Crystal & Space group & Method & Result \\
\hline
K₃AuSn₄ & Pmmn & r2SCAN+rVV10 & electron density-of-states effective mass 0.66 m₀; lightest principal electron mass 0.16 m₀; m*_e along the heaviest axis 1.14 m₀; splitting between the lowest and next conduction bands at the conduction band minimum 0.00 eV; valence-band DOS effective mass 1.87 m₀; hole effective mass in the lightest direction 0.28 m₀ \\
TaNbSe₂Br₂ & Pmn2₁ & r2SCAN meta-GGA & electron density-of-states effective mass 2.13 m₀; lightest principal electron mass 0.58 m₀; m*_e along the heaviest axis 0.74 m₀; splitting between the lowest and next conduction bands at the conduction band minimum 0.05 eV; valence-band DOS effective mass 0.95 m₀; hole effective mass in the lightest direction 0.61 m₀ \\
niobium dioxide bromide (NbO₂Br) & Pnma & r2SCAN+rVV10 & electron density-of-states effective mass 1.07 m₀; lightest principal electron mass 0.42 m₀; m*_e along the heaviest axis 8.91 m₀; splitting between the lowest and next conduction bands at the conduction band minimum 0.05 eV; valence-band DOS effective mass 3.52 m₀; hole effective mass in the lightest direction 1.04 m₀ \\
Bi4I3Br & Cm & r2SCAN+rVV10 & electron density-of-states effective mass 0.37 m₀; lightest principal electron mass 0.12 m₀; m*_e along the heaviest axis 1.97 m₀; splitting between the lowest and next conduction bands at the conduction band minimum 0.73 eV; valence-band DOS effective mass 1.45 m₀; hole effective mass in the lightest direction 0.52 m₀ \\
rock-salt ScN & Fm-3m & r2SCAN+rVV10 & electron density-of-states effective mass 0.73 m₀; lightest principal electron mass 0.24 m₀; m*_e along the heaviest axis 0.24 m₀; splitting between the lowest and next conduction bands at the conduction band minimum 4.89 eV; valence-band DOS effective mass 0.97 m₀; hole effective mass in the lightest direction 0.42 m₀ \\
Cd₃PCl₃ & P3̄m1 & r2SCAN+rVV10 & electron density-of-states effective mass 0.28 m₀; lightest principal electron mass 0.27 m₀; m*_e along the heaviest axis 0.30 m₀; splitting between the lowest and next conduction bands at the conduction band minimum 1.49 eV; valence-band DOS effective mass 21.17 m₀; hole effective mass in the lightest direction 16.46 m₀ \\
monoclinic thallium indium disulfide & - & r2SCAN+rVV10 & electron density-of-states effective mass 0.28 m₀; lightest principal electron mass 0.19 m₀; m*_e along the heaviest axis 0.40 m₀; splitting between the lowest and next conduction bands at the conduction band minimum 0.26 eV; valence-band DOS effective mass 0.50 m₀; hole effective mass in the lightest direction 0.23 m₀ \\
Zn2P2S6 & C2/m & r2SCAN+rVV10 & electron density-of-states effective mass 0.375 m₀; lightest principal electron mass 0.259 m₀; m*_e along the heaviest axis 0.855 m₀; minimum vertical separation between the two lowest conduction bands near the CBM 1.26 eV; valence-band DOS effective mass 1.679 m₀; hole effective mass in the lightest direction 0.52 m₀ \\